Crystal & System & Method & Remark & Result \\
\hline
GaN & Cr-on-Ga substitution, charge 0, spin 3/2, about C1 symmetry, nucleus: N with 3 Ga at 1.95 Å and 1 Cr at 1.96 Å, 1.96 Å from the atom with the most spin & DD-PBE0 on HSE06 geometries & - & ¹⁴N isotropic hyperfine coupling constant -3.77 MHz; dipolar hyperfine coupling T of ¹⁴N (A∥ = A_iso + 2T) -0.74 MHz; ¹⁴N nuclear quadrupole coupling constant -0.30 MHz; ∫(ρ↑ − ρ↓) dV over the atom's Voronoi cell 0.002 electrons \\
zinc-blende GeSi & Ni-on-Si substitution, ordered model, charge q = 0, n_def = 1×10²⁰ cm⁻³ & PBEsol (partly with r²SCAN force constants) + T-matrix and Boltzmann transport & the same calculation in r2SCAN missed its lab check; rough, as its electronic state depends on the k-points; the real, disordered material conducts heat much less well; the force constants are rough; sensitive to a small gap between the defect's levels & lattice thermal conductivity (T = 300 K, boundary mean free path Λ_b = 20 nm) 6.46 W/(m·K); lattice thermal conductivity (T = 300 K, boundary mean free path Λ_b = 100 nm) 11.6 W/(m·K); lattice thermal conductivity (T = 300 K, boundary mean free path Λ_b = 1000 nm) 15.9 W/(m·K) \\
amorphous In-Ga-Zn oxide (In:Ga:Zn = 2:2:1) & O atom (bonded to 1 In and 2 Ga at 1.88 to 2.12 Å), defect-free, quenched sample 7 & r2SCAN & such values missed their lab check; a learned potential made the glass & electric quadrupole coupling constant C_Q of the O-17 nucleus 5.27 MHz; quadrupolar asymmetry 0.16 \\
gas-phase reaction Co(CH2CHCH2)(CO)3 + HCOOH → Co(HCOO)(CO)3 + CH3CHCH2 & - & ωB97X-D3(BJ) & - & ΔS of reaction at 1 bar and 298 K 64.6 J/(mol K); vibrational zero-point term in Δ_rH -13.5 kJ/mol \\
gaseous MoF2(NH2) & name: amidodifluoromolybdenum & ωB97X-D3(BJ) & - & vibrational zero-point energy 0.794 eV; harmonic wavenumber of the lowest-frequency vibration 150 1/cm; highest harmonic vibrational frequency 3648 1/cm \\
SiGe (F-43m) at a substitutional B doping level of 3.7×10²⁰ cm⁻³ (Ge-site dopant fraction x = 1.56%) & chemically ordered alloy, periodic neutral impurities, r2SCAN lattice of the undoped host, spin-orbit coupling neglected & TASK on r²SCAN geometries & not checked against measurements & doping-induced valence band edge shift (aligned at the host cores) 0.037 eV; spectral weight retained by the valence band edge 99 %; B character of the VBM 0.9 %; doping-induced conduction band edge shift (aligned at the host cores) 0.022 eV; conduction-band-edge spectral weight after doping 99 %; CBM weight on B 0.2 % \\
W(110) (clean surface) & reaction [C4H10O3P]* + Mo(CO)6 → [C4H10O3P]Mo(CO)5* + CO at a full inhibitor layer of butylphosphonic acid (bound by BuPO3H2 → PC4H10O3* + ½ H2; 5.4 per nm²), less one molecule per cell,, supercell area 1.48 nm², p_gas = 10 Pa & transition-state theory on rev-vdW-DF2//r²SCAN+rVV10 & not checked against measurements; a higher saddle may lie on the way; from a constrained structure, not a true saddle; the reference layer relaxed to a lower form; the separated products may be too high; with estimated vibrations & log10 of the net rate per site in s⁻¹ at 150 °C, ignoring competing reactions -22.2; log10 of the net rate per site in s⁻¹ at 250 °C, ignoring competing reactions -18.4; log10 of the net rate per site in s⁻¹ at 350 °C, ignoring competing reactions -15.7 \\
h-BN-like AlN constrained to flat layers with 16.7% cation-site Sc forming continuous columns along [0001] & no external stress, supercell composition Al40Sc8N48 & LDA & - & cell parameter a 3.333 angstrom; unit-cell parameter c 4.200 angstrom \\